DFT results

Within r2SCAN+rVV10, layered perovskite K$_2$MgF$_4$ is found to have a net magnetization of 0.0 μ_B/atom.

H-type lanthanum pyrosilicate was studied in r2SCAN meta-GGA, where its bulk modulus K equals 89 GPa.

SrCu2O2 (I41/amd) was studied in r2SCANh, where its atomic volume equals 15 Å³/atom.

Zr3TlC2 (P63/mmc) was studied in r2SCAN meta-GGA, where its bulk modulus K equals 145 GPa.

Ca$_2$Pb$_3$O$_8$ (C2/m, no. 12) was studied in r2SCAN meta-GGA, where its modulus of elasticity in shear equals 38 GPa and its Young's modulus equals 101 GPa.

Within r2SCAN meta-GGA, CrFe$_2$B$_4$ (Immm, no. 71) is found to have a net magnetization of 0.0 μ_B/atom.

Within r2SCAN meta-GGA, a dilute As solute in FeIr2 (Immm) is found to have a ΔH$_{sol}$(As) of 0.58 eV, an enthalpy of dissolution per As atom at saturation of 1.40 eV and a relaxation volume of the As solute of 1.3 Å³.

a (110)-oriented La$_6$In$_2$O surface (Fm$\bar{3}$m, no. 225) was studied in r2SCAN meta-GGA (remark: on (110), next to La), where its adsorption energy ΔE$_{ads}$ of H$_2$ dissociated into neighboring fragments, calculated with r2SCAN equals -1.72 eV.

Interstitial Si in GeSi7 (P-43m) was studied in the study of a defect in DD-RSH-CAM (with r2SCAN's lattice and size correction), where its depth of the defect donor level below the conduction band edge (DD-RSH-CAM functional) equals 0.34 eV and its min(E$_T$ − E$_V$, E$_C$ − E$_T$) for the deepest defect level in DD-RSH-CAM equals 0.34 eV.

Within HSE06 hybrid DFT, Ag$_{16}$Al$_7$B$_8$AsO$_{32}$ (I$\bar{4}$, no. 82) is found to have an atomic volume of 11 Å³/atom.

Within r2SCAN meta-GGA, a (0001)-oriented ordered Hf$_{0.5}$Zr$_{0.5}$AuGa surface (P$\bar{6}$m2, no. 187) (remark: on the Hf side of (0001), N next to Hf, H to Au and Hf) is found to have a r2SCAN NH$_3$* dissociation barrier of 0.86 eV and an energy of the NH$_3$ dissociation transition state with the r2SCAN functional of -0.653 eV.

NiO(OH) (Cm) was studied in r2SCANh, where its net magnetization equals 0.2 μ_B/atom.

stannite Cu$_2$HgGeS$_4$ was studied in r2SCAN+rVV10, where its elongation of the Wulff shape equals 1, its flatness of the minimum-surface-energy crystal shape equals 1.29, its mean surface energy of the equilibrium morphology equals 0.60 J m⁻², its formation energy E$_f$ of 5 nm NPs equals -0.281 eV/atom and its area fraction of {001} facets in the Wulff shape equals 15.6 %.

Within PET-OMat, ZnRuO4 (P2/c) (temperature: 1200) is found to have a maximum minus minimum axial CTE (300–1200 K, uMLIP MD) of 21.0 ppm/K.

Within r2SCAN+rVV10, ScAsTe (Pnma) is found to have a modulus of elasticity in shear of 50 GPa and a Young's modulus of 124 GPa.

Tb32MgPo31 (Pm-3m) was studied in r2SCAN+rVV10, where its theoretical density equals 9.60 g/cc, its E$_{compound}$ − E$_{competing}$ phases equals 66 meV atom⁻¹ and its electronic density of states at the Fermi level N(E$_F$) equals 0.56 per eV per atom.

Within r2SCAN meta-GGA, a neutral lanthanum-site vacancy in LaInO (P4/nmm, no. 129) is found to have a M$_{tot}$(with vacancy) − M$_{tot}$(pristine) of 0.00 μB.

a (110)-oriented Fe$_2$Co$_3$Al surface (Cmmm, no. 65) was studied in r2SCAN meta-GGA, where its surface formation energy equals 2.8 J m⁻².

Within r2SCAN meta-GGA, a (31$\bar{1}$)-oriented Sc$_4$CN surface (C2/m, no. 12) is found to have a work function Φ of 2.8 eV.

Within r2SCAN meta-GGA, K$_2$GeSe$_3$ (P$\bar{1}$, no. 2) is found to have a clamped-ion permittivity ε$_∞$ computed with the r2SCAN functional of 4.16.

Ba$_2$Cu$_2$HfS$_5$ (C2/m, no. 12) was studied in r2SCAN meta-GGA, where its clamped-ion permittivity ε$_∞$ computed with the r2SCAN functional equals 7.09.

NaGdO2 (I41/amd) was studied in r2SCAN meta-GGA, where its net magnetization equals 0.0 μ_B/atom.

Within DFT (PBEsol), Sc2VAl3 (R-3m) is found to have an atomic volume of 18 Å³/atom.

ordered Ga$_{0.25}$Al$_{0.75}$Sb (P$\bar{4}$3m, no. 215) was studied in HSE06 hybrid DFT, where its calculated min. direct gap equals 1.34 eV and its calculated SOC-corrected band gap equals 0.90 eV.